Simulation summary

HSE06 predicts that interstitial H in a-InGaZnO$_4$ at a reduced density of 4.75 g/cm³ (N = 168 atoms, sample 4) (remark: a learned potential made the glass; not checked against measurements; the RPA puts such levels lower in energy) has a transition level below conduction band (+1/-1, between each charge's most stable site, counting only the hydride at -1) of -0.43 eV and a transition level below conduction band (+1/-1, between each charge's most stable site) of -0.21 eV.
TASK predicts that hydrogen interstitial near the heterointerface of an amorphous Al$_2$O$_3$ film on amorphous InGaZnO$_4$ (site in a-InGaZnO$_4$ at 0.5 Å from interface no. 1, bound to 1 O in the +1 state and to 1 Ga plus 1 Zn in the -1 state) (remark: one site in one model; shallow levels aren't counted) has a stable charge across the gap of amorphous InGaZnO4 of 1 e.
ωB97X-D3(BJ) gives gaseous CF3OO (name: trifluoromethylperoxyl radical) a zero-point energy of 0.563 eV, a lowest harmonic wavenumber of 119 cm-1 and a highest harmonic wavenumber of 1330 cm-1.
PBE0-D3(BJ)//ωB97X-D3(BJ) gives the electron-induced heterolytic cleavage CClBr$_2$I → CBr$_2$I⁺ + Cl⁻ in the gas phase (remark: not checked against measurements) a thermochemical threshold energy at 0 K of 6.95 eV.
r2SCAN molecular dynamics gives the recoil ejection of Al from the surface of clean Al(111) (primary knock-on atom: outermost Al with 9 Al–Al bonds to the surface, 4.55 eV along the outward normal, 0.83 nm² simulation cell, 0 K, one trajectory) a kinetic energy of the Al along the normal (at 81.32 fs) of 1.08 eV and a kinetic energy of the Al along the normal (at 102.86 fs) of 0.64 eV.
HSE06 gives the F_O defect in a-In-Ga-Zn-O with a cation ratio of In:Ga:Zn = 3:1:2 (mean across sites, E$_F$ at CBM, reservoirs ½F$_2$ and ½O$_2$) (remark: a learned potential made the glass; not checked against measurements; some sites trap no further electrons) a formation energy (charge +1) of -1.02 eV.
r2SCAN ΔSCF on r2SCAN+rVV10 geometries gives a surface O atom (bonded to H, and to Al of the adsorbate; 0.4 Å below the adsorbate-free surface's top heavy atom) beside reacted AlMe3 (split into C2H7AlO (with OH from the slab, on O) and CH3 (on Si)) on (OH + H)/Si(100)-(2×1) (one pair per dimer, all OH on one side of the row) (adsorbed at an areal density of 0.85/nm²) (remark: its lab check passed, but had no case like this; other products may be lower) a core-level O 1s binding energy (from the vacuum level of the adsorbate-free surface, calibrated to one measured line) of 535.40 eV.
harmonic transition-state theory on rev-vdW-DF2 predicts that the reaction Ru(C2H5)Cp(CO)2* + O* → Ru(cyclo[CCHCHCHCH])(C2H5)(CO)2* + OH* on Ru(10-11) (remark: this method missed its lab check on barriers; a ligand is bound by another atom than usual; a pose with a barely broken bond is lower) has a log10 of the backward rate constant in s⁻¹ (300 °C, per site at unit coverages) of -0.8.
ωB97M-V/SMD//B3LYP-D4 with no outer waters gives the aqueous complexation reaction Mn(HO$_2$)(H$_2$O)$_5$⁺ + HO$_2$⁻ = Mn(HO$_2$)$_2$(H$_2$O)$_4$⁰ + H$_2$O (ligand, in any protonation state: peroxide) (remark: this method missed its lab check; the method's mean absolute error on like measurements is 8.1 log units) a log10 of the binding constant at 25 °C of 6.7 and a standard Gibbs energy of reaction at 25 °C of -38.3 kJ/mol.
PBEsol on rescaled r2SCAN geometries gives interstitial C in AuAl2 (Fm-3m) (under 1 bar each of CH4 and H2, if no compound forms) (remark: not checked against measurements) a log10 of the solubility in C atoms per host atom (100 °C) of -51.5, a log10 of the solubility in C atoms per host atom (400 °C) of -26.1 and a log10 of the solubility in C atoms per host atom (800 °C) of -14.0.
r2SCAN+rVV10 predicts that the layered hexagonal polymorph of GaN (kept unbuckled) with scandium on 41.7% of all metal sites (those of one basal plane filled before the adjacent plane is started) (Ga$_{28}$Sc$_{20}$N$_{48}$ cell at its equilibrium lattice parameters) has a lattice constant a of 3.528 Å and a lattice constant c of 4.413 Å.
PBE0-D3(BJ) gives the gas-phase reaction PtMe2(tmeda) → PtMe(tmeda) + Me (tmeda: tetramethylethylenediamine) (remark: not checked against measurements) a bond dissociation enthalpy at 298 K of 305.0 kJ/mol and a reaction entropy at 298 K and 1 bar of 180 J/(mol K).
PBEsol predicts that anatase-phase TiO$_2$ with 1 Ti replaced by La and 1 O replaced by F in a cell of 16 formula units (most stable configuration found, fully relaxed, Pm symmetry, ideal anatase axes, a ≤ b) (remark: not checked against measurements; includes local shifts around the defects) has a mean polar displacement of Ti along a of 0.013 Å, a mean polar displacement of Ti along b of 0.000 Å and a mean polar displacement of Ti along c of 0.000 Å.
a collision-limit estimate on PBE0-D3(BJ) predicts that the gas-phase reaction GeH2F2 → GeH2F + F (remark: not checked against measurements) has a log10 of an upper bound on the high-pressure rate constant in s⁻¹ (200 °C) of -40.2, a log10 of an upper bound on the high-pressure rate constant in s⁻¹ (300 °C) of -30.1 and a log10 of an upper bound on the high-pressure rate constant in s⁻¹ (400 °C) of -23.1.
ωB97M-V//ωB97X-D3(BJ) gives gaseous Ir(O2CH)⁺ (cation of: (formato)iridium) a ground-state spin multiplicity of 2.
optB88-vdW//rev-vdW-DF2 gives splitting of chemisorbed AlH$_3$I into adsorbed AlH$_3$ and an iodine adatom on Al-terminated Al$_3$Ti(110) (remark: this method puts whole depositions too far uphill) a reaction energy (each species adsorbed separately) of -0.02 eV.
r2SCAN on r2SCAN+rVV10 geometries gives a freestanding ZrO$_2$ membrane with (100) faces and 6 cation layers, derived from the polar oIII polymorph (Pca2_1) (polar axis c, 1×2 cell, bare, doped with 2 Al for Zr and 1 O vacancy per 51 Å² cell, dopants in the middle layers) (remark: not checked against measurements; includes the doped film's leaving its phase) a solution energy (taking up corundum and giving off monoclinic ZrO2) of 0.639 eV per Al and a magnitude of the change on doping in the vacuum-level step of 0.24 eV.
B3LYP-D4/C-PCM gives the second transition state in the aqueous cleavage of the Si-Si bond of SiH(OH)2-SiH3 (a cluster model of silicon) by HF2⁻ (3 further explicit waters, etchant at 1 mol/L, associative path; at this point: Si-Si breaks) a Si-Si distance (bond to the leaving group) of 3.188 Å and a magnitude of the imaginary frequency of 119 cm-1.
ωB97M-V//ωB97X-D3(BJ) gives the gas-phase dissociative electron attachment e⁻ + HfMeF3 → HfMeF2⁻ + F (remark: not checked against measurements) a thermochemical threshold energy at 0 K of 6.23 eV.
r2SCAN+rVV10 predicts that In adatom on free-standing 1H-MoTe$_2$ monolayer with a Mo monovacancy (at its adsorption site) has a Bader charge of In of 0.53 e, a Hirshfeld moment of In of 0.03 μB, a net spin moment of 3 μB and a shortest In-Te distance of 3.11 Å.
PW6B95-D3(BJ)//ωB97X-D3(BJ) gives the reaction of Zn(C$_2$H$_5$)$_2$ with SiHCl$_3$ to form Zn(SiCl$_3$)(C$_2$H$_5$) and C$_2$H$_6$ in the gas phase (remark: not checked against measurements) an activation enthalpy at 298 K (from separated reactants, singlet path) of 130.3 kJ/mol.
HSE06 ΔSCF on r2SCAN geometries predicts that a Zn atom (with a share of the trapped electrons; neighbours O at 1.93, 2.00 and 2.07 Å; nearest metal In at 2.54 Å; 1.54 Å from the defect) at an O vacancy (charge 0; the missing O was bonded to 1 In and 3 Zn; nearest metals In at 1.5 Å, Zn at 1.5 Å, Zn at 2.4 Å, Zn at 2.9 Å and In at 3.5 Å) in amorphous mixed oxide of indium, gallium and zinc in the atomic proportions 5:1:6 (remark: not checked against measurements; a learned potential made the glass; it may ionize in a larger cell) has a core-level Zn 2p binding-energy shift (relative to its element's mean in the defect-free film) of -0.28 eV.
r2SCAN+rVV10 gives the reaction Ru(tmm)(CO)3 → Ru(tmm)(CO)2* + CO* (Ru(tmm)(CO)3 = tricarbonyl(trimethylenemethane)ruthenium) at a full inhibitor layer of ethanethiol (bound by EtSH → C2H5S* + ½ H2; 5.0 per nm²) on pristine (100) surface of TiN (1.78 nm² supercell) (remark: not checked against measurements; a higher saddle may lie on the way; from a constrained structure, not a true saddle) a transition-state energy (relative to the separated reactants) of 1.43 eV and a shift of the transition-state energy by the inhibitor (inhibited less uninhibited surface, each at its best site) of 2.20 eV.
optB88-vdW//rev-vdW-DF2 gives CH$_2$CHCH$_2$* dissociation to CH$_2$CHCH* + H* on Ni-terminated δ-Ni$_2$Si(100) (cell axes ordered b < a < c) (remark: not checked against measurements) a reaction energy (each species adsorbed separately) of 0.70 eV.